Task: estimate the PBEsol result for orthorhombic MnPtNi2 in Pmmm (remark: not the ground state; doubtful).
Answer: magnetic moment 0.97 μ_B/atom